First-principles data

Calculations on the stannite CuZn2InS4 (100) surface (13.6 Å thin film) with DFT (r2SCAN) yield an ionization potential of 5.2 eV.